First-principles data

According to r²SCAN, GaSnF5 (C2/c) has a formation energy of -2.67 eV/atom. At the r²SCAN level, F4GaLi (Cmmm) shows a volume of 10.4 Å³/atom. According to r²SCAN, Ag6GaMg (P4/mmm) has a mean Bader basin volume (Mg) of 6.2 Å³, a mean Bader basin volume (Ag) of 19.2 Å³ and a mean Bader basin volume (Ga) of 15.8 Å³. According to r²SCAN, Ni5Pd2V (Pbam) has a nearest neighbours (V–Ni) of 2.51 Å, a nearest neighbours (Ni–Ni) of 2.53 Å and a nearest neighbours (Ni–Pd) of 2.55 Å. At the r²SCAN level, C3Cr2Nb2 (C2/m) shows a plasma frequency of 2.64 eV, a rms Fermi velocity of 3.23 ×10⁵ m/s, a resistivity times mean free path of 24.6 ×10⁻¹⁶ Ω m², a lowest plasma frequency of 2.49 eV, a highest plasma frequency of 2.71 eV and a resistivity times mean free path along best axis of 21.6 ×10⁻¹⁶ Ω m². At the r2SCAN+rVV10 level, LaSb2Y (R-3m) shows a states at the Fermi level of 0.10 per eV per atom. At the r2SCAN+rVV10 level, RbSe4Y (P4/nbm) shows a nearest neighbours (Se–Se) of 2.40 Å, a nearest neighbours (Y–Se) of 2.97 Å and a nearest neighbours (Rb–Se) of 3.52 Å. At the r2SCAN+U level, BaLaFeO4 (Pnma) shows a net magnetic moment of 0.00 μB/atom. According to r²SCAN, Ag4Au2Pd3 (C2/m) has an absorption of a small sphere in water (400 to 700 nm) of 22 μm²/μm³ and an absorption of a small sphere in water (700 to 1350 nm) of 5.4 μm²/μm³. According to r²SCAN, AuNi4S8 (F-43m) has a volume of 17.2 Å³/atom. At the r2SCAN+U+rVV10 shifted to the HSE06 gap level, Cs2MoCl4F2 (C2/m) shows a calculated onset above band gap of 1.48 eV, an onset of direct absorption at 10 per μm of 3.64 eV, a direct absorption at 589 nm of 0.043 per μm and an efficiency of an ideal solar cell 0.5 μm thick by direct absorption of 1.4 %. At the r2SCAN+U level, CaK3Np2O9 (P3m1) shows a net spin moment (with spin-orbit coupling) of 0.94 μB per formula unit. According to r²SCAN, BeF6InRb (P21/m) has a mean electron effective mass of 0.73 m_e. According to r²SCAN, Y5ScAs6 (C2/m) has a reflectance (450 nm) of 37 %, a reflectance (550 nm) of 37 %, a reflectance (633 nm) of 38 % and a reflectance (650 nm) of 38 %. At the r²SCAN level, Pb2P2S6 (P21/c) shows a hole mass (along b) of 1.5 m_e, a hole mass (at 5° from [10−1]) of 2.3 m_e and a hole mass (at 25° from the normal to the bc plane) of 2.4 m_e. At the r²SCAN level, LaAuZn (P63/mmc) shows a resistivity times mean free path along worst axis of 16.0 ×10⁻¹⁶ Ω m². According to r²SCAN, PdRh2Sc6 (Fmmm) has an electrons per atom (filled shells, Sc 3d) of 1.8, a band centre from the Fermi level (filled shells, Sc 3d) of -1.62 eV, an electrons per atom (filled shells, Rh 4d) of 8.5, a band centre from the Fermi level (filled shells, Rh 4d) of -2.74 eV, an electrons per atom (filled shells, Pd 4d) of 9.3 and a band centre from the Fermi level (filled shells, Pd 4d) of -3.77 eV. According to r2SCAN+U, CdCo2F6 (P-31m) has a field gradient Vzz (Cd) of 0.21 ×10²¹ V/m², a field gradient's asymmetry (Cd) of 0.00, a field gradient Vzz (Co) of 9.62 ×10²¹ V/m², a field gradient's asymmetry (Co) of 0.00, a quadrupole coupling size (Co) of 97.7 MHz and a highest NQR line (Co) of 20.9 MHz. At the r²SCAN level, Ru-99 Mossbauer data on Al3RuSc3Sn2 (P-62m) shows an isomer shift against Ru metal (Ru) of -0.14 mm/s, a quadrupole coupling (Ru) of -0.04 mm/s, a field gradient Vzz (Ru) of -0.52 ×10²¹ V/m² and a field gradient's asymmetry (Ru) of 0.00. At the r2SCAN+rVV10 level, BiCa3P (C2/c) shows an electrons per atom (filled shells, Bi 6s) of 1.8, a band centre from the valence band top (filled shells, Bi 6s) of -9.65 eV, an electrons per atom (filled shells, Bi 6p) of 4.9, a band centre from the valence band top (filled shells, Bi 6p) of -1.02 eV, an electrons per atom (filled shells, P 3p) of 5.0 and a band centre from the valence band top (filled shells, P 3p) of -1.60 eV. According to r²SCAN, OSc2Sn2Y2 (I4/mmm) has a states at Fermi level with spin-orbit coupling of 0.50 per eV per atom. At the r2SCAN shifted to the HSE06 gap level, C2CuN7Sr6 (P21/c) shows a refractive index at long wavelengths of 2.17, an electronic permittivity of 4.71, a refractive index at 589 nm of 2.34, a birefringence at long wavelengths of 0.276, a birefringence at 589 nm of 0.412 and an onset of direct absorption at 1 per μm of 2.43 eV. According to r²SCAN, Au5In2Sb2 (P-1) has a unscreened plasma energy of free electrons of 6.62 eV, a least unscreened plasma energy over polarisations of 6.04 eV, a lowest plasmon of 10.03 eV, a plasmonic quality −ε1/ε2 at 633 nm of 1.5, a sunlight absorbed by an opaque piece of 19 % and a daylight through a 10 nm film of 19 %. According to r²SCAN, Cd2Pr (P6/mmm) has a width of hyperbolic range of 0.00 eV and a mean interband ε2 from 800 to 2500 nm of 27.